At the r2SCAN+rVV10 level, CdC6O4Cl2·3H2O [C2/c] shows an average Bader volume of Cd of 15.1 Å3, an average Bader volume of H of 1.9 Å3, an average Bader volume of C of 7.7 Å3, an average Bader volume of O of 16.3 Å3 and an average Bader volume of Cl of 26.6 Å3.
According to r2SCAN+rVV10, BaInBi₂ [C2/c, No. 15] has an average Bader volume of Ba of 30.2 Å3, an average Bader volume of In of 27.7 Å3 and an average Bader volume of Bi of 41.5 Å3.
According to r2SCAN, VMoSi [P-62m] has an average Bader volume of V of 10.1 Å3, an average Bader volume of Mo of 15.7 Å3 and an average Bader volume of Si of 15.2 Å3.
According to r2SCAN, CeZnSn [P6₃/mmc, No. 194] has an average Bader volume of Ce of 23.4 Å3, an average Bader volume of Zn of 19.5 Å3 and an average Bader volume of Sn of 33.6 Å3.
At the r2SCAN+U level, Ba2CuSn2F14 [C2/c] shows an average Bader volume of Ba of 24.1 Å3, an average Bader volume of Cu of 9.5 Å3, an average Bader volume of Sn of 9.4 Å3 and an average Bader volume of F of 14.9 Å3.
According to r2SCAN+U, BaSrCoO₄ [P2₁/m, No. 11] has an average Bader volume of Ba of 25.0 Å3, an average Bader volume of Sr of 16.7 Å3, an average Bader volume of Co of 8.7 Å3 and an average Bader volume of O of 16.7 Å3.
At the r2SCAN+U level, Sr2MnSn2O8 [C2/m] shows an average Bader volume of Sr of 17.7 Å3, an average Bader volume of Mn of 6.7 Å3, an average Bader volume of Sn of 10.4 Å3 and an average Bader volume of O of 14.9 Å3.
At the r2SCAN+rVV10 level, C14H20CoN10O8 [P-1] shows an average Bader volume of Co of 9.1 Å3, an average Bader volume of C of 7.0 Å3, an average Bader volume of O of 16.3 Å3, an average Bader volume of N of 15.0 Å3 and an average Bader volume of H of 3.7 Å3.